Simulation summary

Crystal & Space group & Case & Functional & Remark & Result & experiment \\
\hline
(010) rhombohedral Mg2Zn3Te5 surface & R3m & 4.4 Å thick film & PBE+U & - & valence band maximum below the vacuum level 5.71 eV & - \\
monoclinic Mo4Se3Te5 & Cm & As dopant on a Te site (site 3 of 5), with 10% arsenic & rVV10 & - & a 27.98 Å; cell parameter along the b axis 3.502 Å; lattice constant c 6.067 Å; average distance from the dopant site to its 3 nearest neighbors 2.563 Å; relative change in volume per atom -2.073 % & - \\
orthorhombic CaF2 (calcium difluoride) & Pmc21 & (010) surface, 12.5 Å thick film & GGA-PBEsol & - & valence band maximum below the vacuum level 7.71 eV & CaF2 (Fm-3m): ionisation energy 11.96 eV (printed as work function, Fermi energy plus half the gap) \\
YRu2Si2 & I4/mmm & - & r²SCAN+rVV10 & doubtful: it includes the strain energy of another functional's geometry & ΔEf -0.98 eV/atom & - \\
Cs3LaLu2S6 & C2/m & - & r²SCAN & - & ΔEf -2.13 eV/atom & - \\
GeTe (germanium(II) telluride) & - & (11-20) slab, around 13 angstroms thick, outermost germanium swapped out for lead & SCAN & - & electron affinity χ 3.70 eV & - \\
SiGe & P1 & C substituting for Ge (site 4 of 4), 1 in 16 & vdW-DF-C09 & doubtful: it includes the strain energy of another functional's geometry & substitution energy 1.42 eV & - \\
(001) NaCl-type gadolinium(III) nitride surface & - & 4.9 Å thick film & LDA & - & total magnetic moment per atom 3.50 μ_B/atom & - \\